Calculated properties

Crystal  Space group  Case  Functional  Remark  Result
tetragonal Zr₄CN₂  No. 119  in the unit cell of Nb₄CN₂  r2SCAN  -  N(E) within ~0.2 eV of E_F 0.604 states/eV per atom
cubic VMn₂Al  No. 225  -  SevenNet-0 (machine-learned potential)  without LO-TO splitting  ω_max(Γ) 323 cm⁻¹
orthorhombic BaAlGaSe₄  No. 40  -  r2SCAN  -  volume per atom 29.3 Å³/atom
rhombohedral Sb  No. 166  (101̄0) in-plane biaxial strain of +3%, no out-of-plane cell relaxation  WC  -  N(E) within ~0.2 eV of E_F 0.093 states/eV per atom
orthorhombic RaBe₂AsP  No. 63  -  PET-MAD-S 1.6 (machine-learned potential)  -  formation energy -0.75 eV per atom
tetragonal NaAgC₂  No. 123  -  PBEsol  -  formation energy 0.49 eV per atom
rhombohedral RuAuBi₂O₆  No. 146  -  HSE06  doubtful  formation energy -0.73 eV per atom
monoclinic MgCdGe₄  No. 10  -  MACE-MPA-0 (machine-learned potential)  -  maximum zone-centre phonon frequency ω_max of the modelled cell 214.7 cm⁻¹; mixing energy relative to MgGe₂ and CdGe₂ in the R3̄m structure 5.587 meV/atom
LaCoP  I41md  -  PBEsol+SOC  -  N(E) within ~0.2 eV of E_F 1.033 states/eV per atom
W3Si2  P4/mbm  -  PBEsol  -  volume per atom 14.2 Å³/atom
orthorhombic perovskite BiInO₃  No. 33  (001)-plane biaxial strain: +2.4%  r2SCAN  -  elastic strain energy 9.352 meV/atom; avg. in-plane stress (+ = tension) 4.430 GPa
monoclinic InGaSb₂Se₂Te₄  No. 6  -  SCAN  -  N(E) within ~0.2 eV of E_F 0.152 states/eV per atom